{"formula": "Rh_5/α-cristobalite SiO2(101), F coverage 4.9 per nm²", "xc": "r2SCAN+rVV10", "remark": "this method missed its lab check; reactions weren't searched for, so a lower one may exist", "relative energy of the surface-bond-cleaving geometry versus the lowest-lying intact geometry [eV]": -0.21}
{"formula": "W 3-atom cluster supported on TiN(111) with a complete F layer occupying the next layer of N sites", "xc": "r2SCAN+rVV10", "remark": "an idealized termination; this method missed its lab check; reactions weren't searched for, so a lower one may exist", "relative energy of the surface-bond-cleaving geometry versus the lowest-lying intact geometry [eV]": -5.99}
{"formula": "2-atom In cluster on H-covered Si(100)-(2×1), each dimer atom bearing one H", "xc": "r2SCAN+rVV10", "remark": "this method missed its lab check; reactions weren't searched for, so a lower one may exist", "relative energy of the surface-bond-cleaving geometry versus the lowest-lying intact geometry [eV]": -0.41}